Simulation summary

formula  symmetry  system  functional  remark  result
Rh2Mo5Ta  P-4m2  -  MACE-MPA-0 (machine-learned potential)  without LO-TO splitting  maximum zone-center phonon frequency (no LO-TO splitting) 215 cm^-1
SnZrO4  Cmmm  -  PBEsol  -  formation energy -2.60 eV/atom
ZnTiSi  Cmcm  -  PBEsol  -  lowest optical phonon frequency at Γ (imaginary shown as negative) 89.67 cm^-1; EPC constant λ 0.540; electronic mean free path ℓ at 300 K 3.462 nm
B2BrI5  Pm  under an applied pressure of 8 GPa  PBEsol+D3(BJ)  -  average volume per atom 24.4 Å³/atom